* Ba2SnBiO6 in Fm-3m, no. 225: HSE06 density of states within about 0.4 eV of the Fermi level 0.089 states/eV per atom